Computed values

Formula & Symmetry & Theory & Density [g/cm^3] & Average nearest-neighbor distance [angstrom] & Lattice constant a [angstrom] & Cell length b [angstrom] & Cell parameter along the c axis [angstrom] & ∠(a, c) of the conventional cell [°] \\
\hline
Mg2CdGeO4 & Cm, No. 8 & r²SCAN & 4.888 & 2.037 & 4.354 & 4.233 & 10.97 & 91.12 \\